DFT results

r2SCAN + spin-orbit coupling run on Nd2O2Te (neodymium oxytelluride) [I4/mmm] finished: n_i(900 K) = 4e+15 cm⁻³
r2SCAN + spin-orbit coupling run on C8H7CuO2S [Pc] finished: n_i(600 K) = 3.4e+14 cm⁻³, n_i(900 K) = 4.5e+16 cm⁻³
r2SCAN + spin-orbit coupling run on CuNbO3 [P21/c] (remark: The undoped crystal's own electrons and holes change the coefficient by 10 μV/K or more up to 10¹⁸ per cm³ at 600 K and up to 10²⁰ at 900 K, and the second set's often at heavier doping and lower temperature too. Those values, of which some even have their sign reversed, hang on the gap, and on giving electrons and holes the same relaxation time. r2SCAN usually makes a gap too narrow. HSE06 gives these bands a gap of 1.80 eV) finished: n_i(600 K) = 2e+17 cm⁻³, n_i(900 K) = 5.8e+18 cm⁻³
r2SCAN + spin-orbit coupling run on ZnIn2Te4 (zinc indium telluride) [I-4] finished: n_i(600 K) = 3.4e+14 cm⁻³, n_i(900 K) = 3.9e+16 cm⁻³
r2SCAN + spin-orbit coupling run on CuRhSnS4 [Imma] (remark: The undoped crystal's own electrons and holes change the coefficient by 10 μV/K or more up to 10¹⁸ per cm³ at 600 K and up to 10¹⁹ at 900 K, and the second set's often at heavier doping and lower temperature too. Those values, of which some even have their sign reversed, hang on the gap, and on giving electrons and holes the same relaxation time. r2SCAN usually makes a gap too narrow. HSE06 gives these bands a gap of 1.55 eV) finished: n_i(600 K) = 4.6e+16 cm⁻³, n_i(900 K) = 1.7e+18 cm⁻³
r2SCAN + spin-orbit coupling run on Rh2TeO6 [P42/mnm] (remark: The undoped crystal's own electrons and holes change the coefficient by 10 μV/K or more up to 10²⁰ per cm³ at 300 K, up to 10²¹ at 600 K and up to 10²¹ at 900 K, and the second set's often at heavier doping and lower temperature too. Those values, of which some even have their sign reversed, hang on the gap, and on giving electrons and holes the same relaxation time. r2SCAN usually makes a gap too narrow. HSE06 gives these bands a gap of 1.51 eV) finished: n_i(300 K) = 2.5e+19 cm⁻³, n_i(600 K) = 1.9e+20 cm⁻³, n_i(900 K) = 4.7e+20 cm⁻³
r2SCAN + spin-orbit coupling run on K2AgP [Cmcm] (remark: The undoped crystal's own electrons and holes change the coefficient by 10 μV/K or more up to 10¹⁸ per cm³ at 900 K, and the second set's often at heavier doping and lower temperature too. Those values hang on the gap, and on giving electrons and holes the same relaxation time. r2SCAN usually makes a gap too narrow. HSE06 gives these bands a gap of 1.83 eV) finished: n_i(900 K) = 2.2e+16 cm⁻³
HSE06 + spin-orbit coupling run on skutterudite iridium triarsenide finished: n_i(600 K) = 1.8e+16 cm⁻³, n_i(900 K) = 4.1e+17 cm⁻³
r2SCAN + spin-orbit coupling run on ordered Cd0.8Zn0.2O [I4] (remark: The undoped crystal's own electrons and holes change the coefficient by 10 μV/K or more up to 10¹⁹ per cm³ at 300 K, up to 10²⁰ at 600 K and up to 10²⁰ at 900 K, and the second set's often at heavier doping and lower temperature too. Those values, of which some even have their sign reversed, hang on the gap, and on giving electrons and holes the same relaxation time. r2SCAN usually makes a gap too narrow. HSE06 gives these bands a gap of 1.05 eV) finished: n_i(300 K) = 3.5e+17 cm⁻³, n_i(600 K) = 7.1e+18 cm⁻³, n_i(900 K) = 2.3e+19 cm⁻³
r2SCAN + spin-orbit coupling run on KBa4Sb3O [I4/mcm] (remark: The undoped crystal's own electrons and holes change the coefficient by 10 μV/K or more up to 10¹⁸ per cm³ at 900 K, and the second set's often at heavier doping and lower temperature too. Those values hang on the gap, and on giving electrons and holes the same relaxation time. r2SCAN usually makes a gap too narrow. HSE06 gives these bands a gap of 1.59 eV) finished: n_i(600 K) = 3.5e+15 cm⁻³, n_i(900 K) = 3.3e+17 cm⁻³
HSE06 + spin-orbit coupling run on Ga2SeS2 [Imm2] finished: n_i(900 K) = 1.6e+15 cm⁻³
r2SCAN + spin-orbit coupling run on ZrTi2Pt4Sb4 [I-42m] (remark: The undoped crystal's own electrons and holes change the coefficient by 10 μV/K or more up to 10¹⁹ per cm³ at 900 K, and the second set's often at heavier doping and lower temperature too. Those values hang on the gap, and on giving electrons and holes the same relaxation time. HSE06 gives these bands a gap of 1.40 eV) finished: n_i(600 K) = 2.4e+16 cm⁻³, n_i(900 K) = 1.2e+18 cm⁻³
r2SCAN + spin-orbit coupling run on K2Pt [Fm-3m] (remark: The undoped crystal's own electrons and holes change the coefficient by 10 μV/K or more up to 10¹⁸ per cm³ at 600 K and up to 10²⁰ at 900 K, and the second set's often at heavier doping and lower temperature too. Those values, of which some even have their sign reversed, hang on the gap, and on giving electrons and holes the same relaxation time. HSE06 gives these bands a gap of 1.79 eV; The holes are so heavy that they may hop rather than move in bands, which the calculation assumes) finished: n_i(900 K) = 1.2e+18 cm⁻³
HSE06 + spin-orbit coupling run on stannite Cu2CdSiTe4 [I-42m] finished: n_i(600 K) = 7.1e+14 cm⁻³, n_i(900 K) = 5e+16 cm⁻³
r2SCAN + spin-orbit coupling run on PdB2O4 [I-42d] (remark: The undoped crystal's own electrons and holes change the coefficient by 10 μV/K or more up to 10¹⁹ per cm³ at 900 K, and the second set's often at heavier doping and lower temperature too. Those values hang on the gap, and on giving electrons and holes the same relaxation time. r2SCAN usually makes a gap too narrow. HSE06 gives these bands a gap of 2.92 eV) finished: n_i(600 K) = 3.7e+15 cm⁻³, n_i(900 K) = 3.6e+17 cm⁻³
r2SCAN + spin-orbit coupling run on KBiP2S6 [P21] finished: n_i(900 K) = 6.9e+15 cm⁻³
r2SCAN + spin-orbit coupling run on PbP7 [P21/c] (remark: The undoped crystal's own electrons and holes change the coefficient by 10 μV/K or more up to 10¹⁸ per cm³ at 900 K, and the second set's often at heavier doping and lower temperature too. Those values hang on the gap, and on giving electrons and holes the same relaxation time. r2SCAN usually makes a gap too narrow. HSE06 gives these bands a gap of 1.21 eV) finished: n_i(600 K) = 1.8e+16 cm⁻³, n_i(900 K) = 6.8e+17 cm⁻³
r2SCAN + spin-orbit coupling run on Li3LaBi2 [P-3m1] (remark: The undoped crystal's own electrons and holes change the coefficient by 10 μV/K or more up to 10¹⁹ per cm³ at 300 K, up to 10²⁰ at 600 K and up to 10²⁰ at 900 K, and the second set's often at heavier doping and lower temperature too. Those values, of which some even have their sign reversed, hang on the overlap, and on giving electrons and holes the same relaxation time. r2SCAN can close a real gap. HSE06 gives these bands no gap) finished: n_i(300 K) = 1.2e+19 cm⁻³, n_i(600 K) = 3.7e+19 cm⁻³, n_i(900 K) = 7.8e+19 cm⁻³
HSE06 + spin-orbit coupling run on CuHg2InS4 [Pmn21] finished: n_i(600 K) = 1.5e+16 cm⁻³, n_i(900 K) = 3.4e+17 cm⁻³
r2SCAN + spin-orbit coupling run on Bi4SiSe7 [P-3m1] (remark: The undoped crystal's own electrons and holes change the coefficient by 10 μV/K or more up to 10¹⁹ per cm³ at 300 K, up to 10²⁰ at 600 K and up to 10²¹ at 900 K, and the second set's often at heavier doping and lower temperature too. Those values, of which some even have their sign reversed, hang on the gap, and on giving electrons and holes the same relaxation time. r2SCAN usually makes a gap too narrow. HSE06 gives these bands a gap of 0.22 eV) finished: n_i(300 K) = 1.1e+18 cm⁻³, n_i(600 K) = 1.4e+19 cm⁻³, n_i(900 K) = 4.6e+19 cm⁻³
r2SCAN + spin-orbit coupling run on Ba3As2P [P-62m] (remark: The undoped crystal's own electrons and holes change the coefficient by 10 μV/K or more up to 10¹⁸ per cm³ at 600 K and up to 10²⁰ at 900 K, and the second set's often at heavier doping and lower temperature too. Those values, of which some even have their sign reversed, hang on the gap, and on giving electrons and holes the same relaxation time. r2SCAN usually makes a gap too narrow. HSE06 gives these bands a gap of 0.91 eV) finished: n_i(300 K) = 1.8e+14 cm⁻³, n_i(600 K) = 2.6e+17 cm⁻³, n_i(900 K) = 4.3e+18 cm⁻³
HSE06 + spin-orbit coupling run on Sr2ZnPN [P21/m] finished: n_i(900 K) = 4.1e+15 cm⁻³
r2SCAN + spin-orbit coupling run on α-plumbous oxide [P4/nmm] finished: n_i(900 K) = 1.3e+16 cm⁻³
r2SCAN + spin-orbit coupling run on Ca2BiIrO8 [Cmmm] (remark: The undoped crystal's own electrons and holes change the coefficient by 10 μV/K or more up to 10¹⁹ per cm³ at 600 K and up to 10²⁰ at 900 K, and the second set's often at heavier doping and lower temperature too. Those values hang on the gap, and on giving electrons and holes the same relaxation time. r2SCAN usually makes a gap too narrow. HSE06 gives these bands a gap of 1.25 eV) finished: n_i(300 K) = 6e+16 cm⁻³, n_i(600 K) = 1.4e+19 cm⁻³, n_i(900 K) = 1e+20 cm⁻³
HSE06 + spin-orbit coupling run on pyrite-type zinc diselenide [Pa-3] finished: n_i(900 K) = 7.8e+15 cm⁻³
HSE06 + spin-orbit coupling run on CuAu-type In0.5Ga0.5As finished: n_i(300 K) = 9e+12 cm⁻³, n_i(600 K) = 1.2e+16 cm⁻³, n_i(900 K) = 1.9e+17 cm⁻³
r2SCAN + spin-orbit coupling run on NbRuP [Pnma] (remark: The undoped crystal's own electrons and holes change the coefficient by 10 μV/K or more up to 10²¹ per cm³ at 300 K, up to 10²¹ at 600 K and up to 10²¹ at 900 K, and the second set's often at heavier doping and lower temperature too. Those values, of which some even have their sign reversed, hang on the overlap, and on giving electrons and holes the same relaxation time. r2SCAN can close a real gap. HSE06 gives these bands no gap) finished: n_i(300 K) = 8.5e+20 cm⁻³, n_i(600 K) = 1e+21 cm⁻³, n_i(900 K) = 1.3e+21 cm⁻³
r2SCAN + spin-orbit coupling run on Y4Te3Se4 [C2/m] finished: n_i(900 K) = 3e+16 cm⁻³
r2SCAN + spin-orbit coupling run on Cu4Al [P213] (remark: The undoped crystal's own electrons and holes change the coefficient by 10 μV/K or more up to 10²¹ per cm³ at 300 K, up to 10²¹ at 600 K and up to 10²¹ at 900 K, and the second set's often at heavier doping and lower temperature too. Those values hang on the overlap, and on giving electrons and holes the same relaxation time. r2SCAN can close a real gap. HSE06 gives these bands no gap) finished: n_i(300 K) = 3.1e+21 cm⁻³, n_i(600 K) = 3.1e+21 cm⁻³, n_i(900 K) = 3.1e+21 cm⁻³
HSE run on LiSmGe [P-62m] finished: n_i(300 K) = 1e+19 cm⁻³, n_i(600 K) = 3.4e+19 cm⁻³, n_i(900 K) = 7.5e+19 cm⁻³
r2SCAN + spin-orbit coupling run on Sn6SiO8 [F-43m] finished: n_i(900 K) = 7.2e+15 cm⁻³
r2SCAN + spin-orbit coupling run on ZnInGeAs3 [Cm] (remark: The undoped crystal's own electrons and holes change the coefficient by 10 μV/K or more up to 10¹⁹ per cm³ at 300 K, up to 10¹⁹ at 600 K and up to 10²⁰ at 900 K, and the second set's often at heavier doping and lower temperature too. Those values, of which some even have their sign reversed, hang on the gap, and on giving electrons and holes the same relaxation time. r2SCAN usually makes a gap too narrow. HSE06 gives these bands a gap of 0.25 eV) finished: n_i(300 K) = 9.3e+17 cm⁻³, n_i(600 K) = 7.1e+18 cm⁻³, n_i(900 K) = 2.2e+19 cm⁻³